First-principles data

L10 AuCu in P4/mmm by PBE => DOS within ~0.4 eV of E$_F$ 0.295 states/eV per atom
orthorhombic PtNi$_2$Al$_3$ in Cmmm, orthorhombic, substitutional Ga impurity at the Al site ($\mathrm{Ga_{Al}}$) (14-fold site), 16.7% Ga by LDA => DOS within ~0.4 eV of E$_F$ 0.376 states/eV per atom
rhombohedral Zr$_2$CN in R$\bar{3}$m, rhombohedral, substitutional Hf impurity at the Zr site ($\mathrm{Hf_{Zr}}$), 1 in 14 by PBEsol => lattice parameter along the a axis 3.260 angstrom, c 15.98 angstrom, average bond length at the dopant site (6 nearest neighbors) 2.285 angstrom, ΔV$_{atom}$/V$_{atom}$ -0.292 %
FeB-type hafnium monosilicide (001), 12.9 Å film by LDA => surface energy per unit area 2.72 J m⁻²
As2S3 in C2/m, Sn substituting for As (3-fold site), 25% Sn by vdW-DF-cx => theoretical E$_{gap}$ (HOMO-LUMO) 0.000 eV
orthorhombic nickel monosilicide (100) in Pnma, orthorhombic, 5.2 Å film by revPBE => theoretical band gap E$_g$ 0.00 eV; vs observed: bulk NiSi (Pnma): band gap = 0 eV (metallic, no gap)
body-centered cubic elemental sodium by r2SCAN => DOS within ~0.4 eV of E$_F$ 0.453 states/eV per atom, Hill shear modulus 2.86 GPa, aggregate Young's modulus Y (VRH) 7.63 GPa, elastic stiffness coefficient c$_{11}$ 8.71 GPa, elastic stiffness coefficient c$_{12}$ 7.15 GPa, elastic stiffness coefficient c$_{44}$ 6.28 GPa; vs observed: shear modulus = 2.53 GPa (bcc, 298 K), Young's modulus = 6.8 GPa (bcc, 298 K), C11 = 7.39 GPa (bcc, single crystal), C12 = 6.22 GPa (bcc, single crystal), C44 = 4.19 GPa (single crystal, 299 K, low reliability)
rhombohedral InGaNAs (11$\bar{2}$0) in R3m, rhombohedral, 7.4 Å film by PW91 (remark: doubtful: it includes the strain energy of another functional's geometry) => surface energy per unit area -0.03 J m⁻²
hexagonal NaBaP in P$\bar{6}$2m, hexagonal by PBE+D3 (remark: doubtful: the cell isn't fully relaxed) => ΔH$_f$ -0.84 eV atom⁻¹
trigonal InGa$_2$As$_3$ in P3m1, trigonal, neutral missing As atom ($\mathrm{v_{As}}$) (next to 1 Ga and 3 In), 24-atom cell by PBEsol (remark: doubtful: the moment doesn't fit the electron count, so bands are partly filled on this k-mesh) => total spin moment per cell 0.657 Bohr magnetons, highest spin magnetic moment among all atomic sites 0.063 Bohr magnetons
Zn3Cd5S4Se2Te2 in Cm by r2SCAN => volume per atom 26.2 A^3/atom
tetragonal barium dioxide (001) in I4/mmm, tetragonal, 13.5 Å film by LAK => theoretical minimum direct energy gap 2.927 eV